{"compound": "tetragonal PbTiO3", "space_group": "P4mm", "system": "Sb on Pb's site", "method": "r2SCAN with HSE06 band edges + a polaron self-interaction correction", "remark": "a charge may not be stable; the host's gap is unsure; this method missed its lab check", "transition level above valence band (+1/0) [eV]": 2.89, "transition level below conduction band (+1/0) [eV]": 0.17}
{"compound": "BuPO3H2 adsorbed on α-cristobalite SiO2(101) with 2.4 OSiMe3 and 2.4 OH per nm²", "system": "molecularly adsorbed at 0.61 per nm²", "method": "ωB97M-V//r2SCAN+rVV10", "remark": "not checked against measurements; distant slab atoms move, so it may depend on the cell's size; one of several forms of this termination", "adsorption energy (negative if bound) [eV]": -1.32}
{"compound": "clean monoclinic HfO2(-111) surface", "system": "Cl atom (bonded to 2 Hf of the surface) of the adsorbed product of the step MoO2Cl2 → MoO2Cl* + Cl*, adsorbed at an areal density of 0.76/nm²", "method": "r2SCAN+rVV10", "remark": "the product may have lower forms", "shortest bond length Cl-Hf (to the surface) [Å]": 2.57, "longest bond length Cl-Hf (to the surface) [Å]": 2.94, "height above the adsorbate-free surface's top heavy atom [Å]": 0.9}
{"compound": "an adlayer of tmm on Ru(10-15)", "system": "1.35 nm² cell, tmm: trimethylenemethane", "method": "RPBE//rev-vdW-DF2", "remark": "lies above a mixture of thinner and denser layers in rev-vdW-DF2", "mean formation energy per adsorbate (2.2 per nm², against CH4(g) and H2(g)) [eV]": 3.84}
{"compound": "H-containing amorphous SiOCN (11 at.% H, simulated as Si40O40N18C10H14)", "system": "reaction Si-O + H2 → Si-H + H-O of one molecule with one Si-O bond, at one 1.68 Å bond picked for a low transition state, with the attacked Si bonded to 2 O, 1 N and 1 C, and the leaving O to 2 Si at an angle of 153° to the bond", "method": "transition-state theory on r2SCAN+rVV10", "remark": "not checked against measurements; the glass is a bond-switching model; no tunnelling or back reaction", "log10 of the prefactor in s⁻¹ (including the zero-point term, 900 °C)": 10.9}
{"compound": "clean monoclinic ZrO2(-111) surface", "system": "O atom (in ClMoO2; bonded to Mo, and to Zr of the surface; one of 2 alike) of the adsorbed product of the step MoO2Cl2 → MoO2Cl* + Cl*, adsorbed at an areal density of 0.75/nm²", "method": "r2SCAN ΔSCF on r2SCAN+rVV10 geometries", "remark": "not checked against measurements; the product may have lower forms", "core-level O 1s binding-energy shift (relative to O bonded to Mo in gaseous MoO2Cl2) [eV]": -2.12, "initial-state part of the O 1s shift (relative to O bonded to Mo in gaseous MoO2Cl2) [eV]": -0.53, "final-state (screening) part of the O 1s shift (relative to O bonded to Mo in gaseous MoO2Cl2) [eV]": -1.59}
{"compound": "amorphous indium zinc oxide with an atomic In:Zn ratio of 1:1", "system": "O atom (neighbours In at 2.10 Å (which has 5 O), Zn at 2.11 Å (4 O), In at 2.17 Å (6 O), In at 2.25 Å (5 O); 2.44 Å from the defect) at an O vacancy holding two H (charge +1; as two H on metals; the missing O was bonded to 2 In and 1 Zn; nearest metals Zn at 1.8 Å, In at 2.1 Å, In at 2.2 Å, In at 3.2 Å and In at 3.4 Å)", "method": "LAK on r2SCAN geometries", "remark": "a learned potential made the glass; the structure isn't a minimum in HSE06; this form is never the stable one in HSE06", "net s spin on the atom (in its PAW sphere) [electrons]": 0.002, "net p spin on the atom (in its PAW sphere) [electrons]": 0.064}
{"compound": "gas-phase dissociative electron attachment e⁻ + Hdmamp → (CH3)2NCH2C(CH3)2 + OH⁻", "system": "parent molecule: 1-dimethylamino-2-methyl-2-propanol", "method": "r2SCAN-D4//ωB97X-D3(BJ)", "remark": "not checked against measurements", "thermochemical threshold energy at 0 K [eV]": 2.09}
{"compound": "O at the asymmetric 52.2° grain boundary (3 -4 0)/(2 -11 10) (Σ75) in CsCl-type RuAl", "system": "lowest arrangement found, 1.5 solute atoms per nm²", "method": "RPBE", "remark": "not checked against measurements", "segregation energy from its most stable site in bulk RuAl (negative if bound) (mean per solute atom) [eV]": -1.84}
{"compound": "anatase-phase TiO2 with 2 Al substituted for Ti and 1 O atom removed in a cell of 12 formula units", "system": "lowest in energy of the arrangements tried, relaxed to σij = 0, C2/m space group, indexed on the ideal anatase cell with a ≤ b", "method": "LDA", "remark": "the same calculation in PBEsol on the r2SCAN+rVV10 structure missed its lab check", "optical permittivity along a": 5.85, "optical permittivity along b": 5.63, "optical permittivity along c": 5.61}
{"compound": "amorphous TiO2 with 4.1 OH per nm²", "system": "reaction O-H* + HfCl4 → O-HfCl3* + HCl at a full inhibitor layer of trimethoxy(propyl)silane (bound by Si(nPr)(OMe)3 + H* → SiC5H13O2* + CH4O; 2.0 per nm²), 1.46 nm² cell, gas at 10 Pa", "method": "transition-state theory on r2SCAN+rVV10", "remark": "not checked against measurements; from a constrained structure, not a true saddle; one patch of a glass that a learned potential made; the rate leaves out the wait in a deeper state, so may be far too fast; the top may be a constrained point on the way into the layer; with estimated vibrations", "Arrhenius activation energy of the reaction from the adsorbed state (250 °C) [eV]": 1.00, "log10 of the prefactor of the reaction from the adsorbed state in s⁻¹ (250 °C)": 13.5, "log10 of the rate constant of the reaction from the adsorbed state in s⁻¹ (250 °C)": 3.8, "log10 of the reaction probability per collision (250 °C)": -1.0}
{"compound": "gas-phase ion-pair formation e⁻ + AuMe → Au⁻ + CH3⁺ + e⁻", "method": "B2GP-PLYP-D3(BJ)//ωB97X-D3(BJ)", "remark": "not checked against measurements", "thermochemical threshold energy at 0 K [eV]": 10.27}
{"compound": "OH-terminated disordered RuO2 layer on Ru(0001) at 3.8 OH/nm², modelling native ruthenium oxide", "system": "reaction HfCl4 → HfCl3* + Cl* at a full inhibitor layer of bis(dimethylamino)dimethylsilane (bound by SiMe2(NMe2)2 + H* → SiC4H12N* + C2H7N; 1.9 per nm²), slab cell with a surface area of 1.57 nm²", "method": "rev-vdW-DF2//r2SCAN+rVV10", "remark": "not checked against measurements; its electronic state is in doubt; one patch of a glass that a learned potential made", "reaction energy (from the separated reactants to the adsorbed products) [eV]": -1.39}
{"compound": "wurtzite-structure AlN containing 25 at.% magnesium and 25 at.% zirconium relative to total cations", "system": "zero stress, single Al24Mg12Zr12N48 SQS, monodomain state", "method": "r2SCAN+rVV10", "remark": "not checked against measurements", "piezoelectric constant e33 [C/m²]": 3.20, "piezoelectric constant e31 [C/m²]": -0.73, "piezoelectric constant e15 [C/m²]": -0.27, "piezoelectric constant e31,f of a clamped film [C/m²]": -3.19}
{"compound": "amorphous InGaZnO4 of low density (5.24 g/cm³)", "system": "Ga atom (bonded to 4 O; 2.68 Å from the defect) at an O vacancy holding two H (charge +2; as one H on metal and a hydroxyl; the missing O was bonded to 2 Ga and 1 Zn; nearest metals Ga at 1.8 Å, Zn at 2.0 Å, Ga at 2.7 Å, Zn at 3.1 Å and Zn at 3.6 Å)", "method": "LAK on r2SCAN geometries", "remark": "such values missed their lab check; a learned potential made the glass", "quadrupole coupling C_Q of ⁷¹Ga [MHz]": 30.9}
{"compound": "gas-phase reaction SiEt2 → SiEt + Et", "method": "a collision-limit estimate on ωB97M-V//PBE0-D3(BJ)", "remark": "not checked against measurements", "log10 of an upper bound on the high-pressure rate constant in s⁻¹ (200 °C)": -13.3, "log10 of an upper bound on the high-pressure rate constant in s⁻¹ (300 °C)": -7.6, "log10 of an upper bound on the high-pressure rate constant in s⁻¹ (400 °C)": -3.5}
{"compound": "bare C54-TiSi2(001)", "system": "O atom (in OH; bonded to H, and to Si and Ti of the surface; donating an H bond to O) of reacted H2O2 (split into OH (on Ti) and OH (on Si and Ti)), coverage 0.64 per nm²", "method": "RPBE ΔSCF on r2SCAN+rVV10 geometries", "remark": "its lab check passed, but had no case like this; the thin slab distorts; the surface is metastable, as it has a lower form; other products may be lower", "core-level O 1s binding energy (from the Fermi level, calibrated to one measured line) [eV]": 532.20}
{"compound": "wurtzite gallium(III) nitride", "system": "sodium-for-gallium substitution (Na_{Ga}), charge 0, spin 1, about Cs symmetry, nucleus: Ga with 4 N at 1.93 to 1.96 Å, 1.96 Å from the atom with the most spin, mean of 2 alike", "method": "HSE06", "remark": "the isotropic part lacks core polarization", "isotropic ⁶⁹Ga hyperfine coupling a [MHz]": -46.3, "axial ⁶⁹Ga hyperfine coupling b (A∥ = a + 2b) [MHz]": 1.25}
{"compound": "palladium silicide", "space_group": "P-62m", "system": "N bound to the Pd vacancy, most stable of the nonequivalent Pd vacancy sites, N neighboring 2 Si", "method": "r2SCAN", "shortest N-Si distance [Å]": 1.74, "distance of N from the nearest ideal Pd site (a vacated one) [Å]": 1.75}
{"compound": "bare W(110)", "system": "surface W atom (bonded to H and 10 W, and to Ge of the adsorbate; level with the adsorbate-free surface's top heavy atom; one of 3 alike) beside reacted GeH4 (split into GeH (on W) and 3 × H (on W)), coverage 0.88 per nm²", "method": "r2SCAN+rVV10", "remark": "other products may be lower", "bond length W-H [Å]": 1.99, "shortest bond length W-W [Å]": 2.70, "longest bond length W-W [Å]": 3.32, "bond length W-Ge (to the adsorbate) [Å]": 2.51}
{"compound": "PF3⁻ formation from gaseous IrH(PF3)4 by electron-induced ion-pair dissociation, leaving IrH(PF3)3⁺", "method": "B2GP-PLYP-D3(BJ)//ωB97X-D3(BJ)", "remark": "not checked against measurements", "thermochemical threshold energy at 0 K [eV]": 10.86}
{"compound": "bixbyite indium sesquioxide", "space_group": "Ia-3", "system": "titanium in an interstitial position (Ti_{i})", "method": "DD-RSH-CAM", "remark": "a lower state may be missing; this method missed its lab check on levels", "emission width at 300 K (hole capture at charge +3) [eV]": 0.77}
{"compound": "the gas-phase reaction Co(triaz)2 → Co(triaz) + triaz", "system": "triaz: 1,3-diisopropyltriazenido", "method": "ωB97M-V//PBE0-D3(BJ)", "remark": "not checked against measurements; a ground state's spin is unsure", "bond dissociation enthalpy at 298 K [kJ/mol]": 383.5, "Gibbs energy of reaction at 298 K and 1 bar [kJ/mol]": 329, "Gibbs energy of reaction at 500 K and 1 bar [kJ/mol]": 288, "Gibbs energy of reaction at 700 K and 1 bar [kJ/mol]": 247}
{"compound": "beta-silicon nitride", "space_group": "P6_3/m", "system": "phosphorus-for-nitrogen substitution (P_{N}), on N bonded to 3 Si at 1.74 Å on average, magnetization 1 μB per cell at charge +1 and 0 μB per cell at charge 0, not the lowest-energy form at charge +1", "method": "r2SCAN", "remark": "one charge is never the lowest (negative U); one vibration describes it poorly; from an extrapolated curve; such barriers missed their lab check, and real ones can be far lower", "classical capture barrier from the configuration-coordinate curves (hole capture at charge 0) [eV]": 0.13, "Marcus capture barrier (hole capture at charge 0) [eV]": 0.12}
{"compound": "C in place of one Ni atom 0.7 Å below the Ni-terminated δ-Ni2Si(100) surface", "system": "axes b < a < c, C relaxes off the site", "method": "BEEF-vdW on rescaled rev-vdW-DF2 geometries", "remark": "the same calculation in rev-vdW-DF2 missed its lab check on pure metals", "segregation energy (from the like site 3.8 Å deep, negative if this site is favored) [eV]": -0.43}
{"compound": "amorphous indium zinc oxide with an atomic In:Zn ratio of 2:1", "system": "O atom (bonded to 3 In and 1 Zn at 2.09 to 2.21 Å), non-defective cell, melt-quench realization 2", "method": "HSE06 on r2SCAN geometries", "remark": "such values missed their lab check; a learned potential made the glass; the sign means little, as η is near 1", "quadrupole coupling C_Q of ¹⁷O [MHz]": 2.45}
{"compound": "Ir80N20 in the amorphous state", "system": "quenched from the melt", "method": "r2SCAN on PBEsol geometries", "remark": "some light atoms bonded to each other; a learned potential made the glass", "density of states at the Fermi level [states/(eV atom)]": 0.83}
{"compound": "rutile SnO2", "space_group": "P42/mnm", "system": "interstitial Mn, with the pure elements as reservoirs", "method": "rev-vdW-DF2 with HSE06 band edges", "remark": "a lower state may be missing; an unsure finite-size correction; not checked against measurements", "formation energy with Fermi level in mid gap [eV]": -1.58, "most stable charge with Fermi level in mid gap [e]": 3}
{"compound": "a-Al2O3-coated a-InGaZnO4", "system": "Ga vacancy with added 2 H (charge -1; 2.0 Å into the amorphous InGaZnO4 from the interface; nearest its centre are H at 1.0 Å, H at 1.1 Å and O at 1.6 Å) in a stack", "method": "PBEsol on HSE06 geometries", "remark": "atoms' shifts narrowly missed their lab check; one small model of the interface; includes a wider rearrangement of the stack; a lower structure may be missing", "initial-state O 1s binding-energy shift caused by the defect (one atom 4.0 Å from the defect's centre) [eV]": -0.16}
{"compound": "gas-phase ion-pair formation e⁻ + MoCl3(OtBu) → MoCl3⁻ + OtBu⁺ (rearranged) + e⁻", "method": "ωB97M-V//ωB97X-D3(BJ)", "remark": "not checked against measurements", "thermochemical threshold energy at 0 K [eV]": 6.72}
{"compound": "reaction CH2C* → CH2* + C* on Si-terminated TiSi(210) (axes b < c < a)", "method": "harmonic transition-state theory on rev-vdW-DF2", "remark": "this method missed its lab check on barriers", "log10 of the forward rate constant in s⁻¹ (200 °C)": -5.9, "log10 of the forward rate constant in s⁻¹ (300 °C)": -2.6, "log10 of the forward rate constant in s⁻¹ (400 °C)": -0.3}
{"compound": "the gas-phase dissociative electron attachment e⁻ + CoOCl2 → CoOCl + Cl⁻", "method": "ωB97M-V//ωB97X-D3(BJ)", "remark": "not checked against measurements; the double hybrid and the other functionals disagree", "thermochemical threshold energy at 0 K [eV]": -1.99}